DFT results

1. ordered GeS1.25Se0.75 (space group Pm, No. 6): r2SCAN+D3(BJ) average Ge-site bond length (6 nearest neighbors) 2.459 Å
2. Ge6S2Se3Te (space group P2/m, No. 10): DFT (r2SCAN) average Ge-site bond length (6 nearest neighbors) 2.805 Å